Computed values

Compound & Space group & System & experimental value & Theory & Remark & Result \\
\hline
Ag$_{3}$F$_{8}$V & C222 & neutral silver vacancy defect (Va$_\text{Ag}$) (2-fold site), 36 atoms/cell & - & v2-sregTM & - & N(E) within ~0.4 eV of E$_{F}$ 0.405 states/eV per atom; spin polarization near the Fermi level -30.60 %; net spin magnetic moment per cell 0.987 Bohr magnetons; maximum local spin moment 0.162 Bohr magnetons \\
Ba$_{2}$LaNbO$_{6}$ & P2$_{1}$/c & neutral barium vacancy defect (VBa), 40 atoms/cell & - & DFT-HSE06 & - & calculated max. energy gap near E$_{F}$ 2.517 eV; calculated E$_{LUMO}$ − E$_{HOMO}$ 0.813 eV; maximum local spin moment 0.569 Bohr magnetons \\
B$_{2}$Ta & P$\bar{3}$m1 & tantalum-site yttrium (YTa), 1/18 substitution & - & SCAN+rVV10 & - & N(E) within ~0.4 eV of E$_{F}$ 0.296 states/eV per atom \\
zinc-blende GaSb & F-43m & S substituting for Sb, 1 in 16 & - & LAK & doubtful: it includes the strain energy of another functional's geometry & ΔE$_{sub}$ 0.24 eV \\
elpasolite CrF$_{6}$K$_{2}$Na & - & (110) surface plane, 8.8 Å thick film & - & DFT-r2SCAN & - & magnetization M 0.30 μB/atom \\
Ta$_{7}$V$_{6}$ & R$\bar{3}$m & (10$\bar{1}$1) surface plane, 8.6 Å thick film & - & DFT-PBEsol & - & E$_{vac}$ − E$_{F}$ 4.14 eV \\
RuSeTeZr$_{6}$ & P$\bar{6}$ & - & - & DFT-PBEsol & - & v$_{L}$ (polycrystal) 5.134 km s⁻¹; isotropic aggregate V$_{S}$ 2.726 km s⁻¹; θ$_{D}$ from elastic constants 333.5 K \\
CsHf$_{2}$KTe$_{4}$ & Pm & - & - & DFT-r2SCAN & - & N(E) within ~0.4 eV of E$_{F}$ 0.479 states/eV per atom; E$_{mix}$ (ref. KHfTe$_{2}$ and CsHfTe$_{2}$, both R3m) 12.60 meV/atom \\
As$_{2}$O$_{3}$ & C2 & isolated sheet, 2-layer & bulk As2O3 (phase not stated): band gap = 4.0 eV & HSE12s & - & calculated band gap 5.07 eV \\
Ga5AlP2As4 & Pmm2 & neutral P vacancy (site 1 of 2), 24-atom cell, from the pure elements & - & r2SCAN+D3(BJ)-ATM & - & energy of formation 3.39 eV \\
baddeleyite-type O$_{2}$Ti & P2$_{1}$/c & (010) surface plane, 4.9 Å thick film & O2Ti (rutile, P42/mnm): electron affinity = 4 eV & DFT-HSE06 & - & EA 3.28 eV \\
Al$_{5}$GaSr$_{4}$ & Amm2 & - & - & DFT-r2SCAN & - & formation energy from the elements -0.31 eV atom⁻¹ \\
AlHf$_{3}$N & Cmcm & aluminum-site cadmium (CdAl), 1/6 substitution & - & DFT-HSE06 & - & N(E) within ~0.4 eV of E$_{F}$ 0.389 states/eV per atom \\
BiPSc$_{2}$ & R$\bar{3}$m & neutral interstitial oxygen atom (O$_\text{i}$), 28-atom host supercell, chemical potentials taken from the elemental phases & - & MACE-MPA-0 (machine-learned potential) & - & energy of formation -2.09 eV \\
CuSc$_{6}$Te$_{2}$ & P$\bar{6}$2m & - & - & DFT-r2SCAN & - & V/N 21.9 Å³ per atom \\
HgZnO2 & I-42d & (110) surface, 5.3 Å film & - & PBEsol+D3(BJ) & - & ionization potential (IP) 5.71 eV \\
BiIn$_{2}$Sr & - & slab model of the (100) surface, thickness: approx. 10 Å, indexing: ordered cell, substitution: Al for outermost In & - & DFT-HSE06 & - & N(E) within ~0.2 eV of E$_{F}$ 0.372 states/eV per atom \\
HITeZr & R3m & - & - & DFT (LDA) & without LO-TO splitting & top zone-centre optical mode 994 cm⁻¹ \\
FeNb$_{5}$ & Cmmm & (100) surface plane, 9.1 Å thick film & - & MEAM (force field) & - & surface energy γ 2.26 J/m² \\
Cd$_{4}$SSe$_{2}$Te & I$\bar{4}$2m & - & - & Stillinger-Weber (force field) & - & G$_{VRH}$ 29.66 GPa; Hill-averaged Young's modulus 74.84 GPa; single-crystal elastic constant C11 84.68 GPa; single-crystal elastic constant C12 36.26 GPa; single-crystal elastic constant C13 36.25 GPa; single-crystal elastic constant C33 83.58 GPa \\
HfSe$_{8}$V$_{2}$Zr & C2/m & - & - & HSE12s & - & maximum local spin moment 1.843 Bohr magnetons \\
Al$_{2}$O$_{3}$ & Pm & aluminum-site cadmium (CdAl) (site 6 of 6), 1/12 substitution & undoped Al2O3 (hR10, R-3c): band gap = 8.7 eV (ceramic, >99% purity) & HSE12s & - & calculated max. energy gap near E$_{F}$ 3.840 eV; calculated E$_{LUMO}$ − E$_{HOMO}$ 1.606 eV; net spin magnetic moment per cell 1 Bohr magnetons; maximum local spin moment 0.674 Bohr magnetons \\
FeNiAu2 & P4mm & Ag substituting for Ni, 1 in 8 & - & BEEF-vdW & - & N(E) within ~0.4 eV of E$_{F}$ 0.724 states/eV per atom; spin polarization near the Fermi level -56.81 %; net spin magnetic moment per cell 25.82 Bohr magnetons; maximum local spin moment 2.775 Bohr magnetons \\
Bi$_{3}$SbSc$_{4}$ & P2/c & (110) surface plane, 10.6 Å thick film & - & DFT-r2SCAN & - & surface energy γ 0.80 J/m² \\